Simulation summary

According to HSE06-D3(BJ)//r2SCAN+rVV10, the reaction PH2* + H* → PH* + H2(g) (elimination from an adsorbed fragment; the group's H leaves with the other site's H) at a threefold atom at the trench's edge and the dimer atom that it bears (Ga-PH2 and As-H) on β2(2×4) reconstruction of otherwise bare GaAs(001) (2.55 nm² cell) (remark: not checked against measurements; the path's product lies well above the lowest) has an overall reaction energy, products separated of 1.67 eV, a surface reaction energy excluding product desorption of 1.57 eV and a desorption energy E_des (gaseous product) of 0.10 eV.
According to rev-vdW-DF2, the reaction TaCp2(NH)* → TaCp2* + NH* on N-terminated ε-TaN(10-11) (remark: this method puts whole depositions too far uphill) has a reaction energy at infinite separation of the adsorbed species of -0.40 eV.
At the RPBE//rev-vdW-DF2 level, Rh(cod)(Cp)* → Rh(cyclo[CH2CH2CHCHCH2CHCHCH])(Cp)* + H* on Rh(100) (cod: 1,5-cyclooctadiene) (remark: this method puts whole depositions too far uphill; an adsorbate's ring lies on the surface, and has nearly left its metal) shows a reaction energy at infinite separation of the adsorbed species of -0.23 eV.
According to rev-vdW-DF2//r2SCAN+rVV10, the etch step (*N)2Si(OH)2 + HF(g) → (*N)SiF(OH)2 + *NH (HF breaking the Si-N back bond; once the site has reacted with 1 H2O; the site also has a dative bond to *NH2) on β-Si3N4(0001) (NH2: 6.0 nm⁻², NH: 6.0 nm⁻²) (1.50 nm² cell) (remark: not checked against measurements; includes the relief of any strain from the step before; other bonds change too) has a reaction energy ΔEr (product relative to isolated reactants) of -1.73 eV.
At the rev-vdW-DF2 on r2SCAN+rVV10 geometries level, the reaction Si-O + NH3 → Si-NH2 + H-O of one molecule with one Si-O bond in vitreous HfSiO4 (lowest found in a search over such bonds) (remark: the same calculation in r2SCAN+rVV10 missed its lab check on reaction energies; a learned potential made the glass; the search is unsure in glasses with a metal) shows a ΔE_rxn (vs. free molecule + empty glass, negative = favourable) of -0.54 eV.
According to optB88-vdW//rev-vdW-DF2, CH2C(CH)CH* dissociation into CH2CCH* and CH* on the Al/Ru-terminated RuAl(110) surface (remark: not checked against measurements) has a reaction energy at infinite separation of the adsorbed species of -0.73 eV.
According to rev-vdW-DF2, the reaction Hf(CH3O)(MeCp)2(CH3)* → Hf(cyclo[C(CH2)CHCHCHCH])(CH3O)(MeCp)(CH3)* + H* on Si-terminated HfSi(210) (axes b < c < a) (remark: this method puts whole depositions too far uphill; an adsorbate's ring lies on the surface, and has nearly left its metal) has a reaction energy at infinite separation of the adsorbed species of 0.01 eV.
According to optB88-vdW//rev-vdW-DF2, NH3* + F* → NH2* + HF* on Al-terminated D0₂₃-ZrAl3(110) (remark: not checked against measurements) has a reaction energy at infinite separation of the adsorbed species of 1.05 eV.